AgIr2Sc3 in Cmmm, No. 65 by MACE-MPA-0 (machine-learned potential) (remark: without LO-TO splitting) => highest zone-center phonon 241 cm-1